DFT results

AsAlNSb (P3m1, No. 156) | r²SCAN+SOC (remark: doubtful: it includes the strain energy of another functional's geometry) | formation energy: 0.4 eV per atom
NdS (Fm-3m, No. 225), -2% equibiaxial strain in (001) | PBEsol | calculated band gap: 0.0 eV [measured: unstrained NdS (NaCl type, Fm-3m): band gap 0 eV (a metal, no gap)]
Cu5Co3Ru2 (P-6m2, No. 187), +2% equibiaxial strain in (10-10) | WC | net magnetic moment: 0.4 μB per atom
Zn2Al5 (C2/m), +3% biaxial strain in the (001) plane, other dimensions held | r2SCAN | mean distance to the nearest neighbour: 2.800 Å | shortest distance from Al to its first shell of neighbours: 2.808 Å | longest distance from Al to its first shell of neighbours: 2.929 Å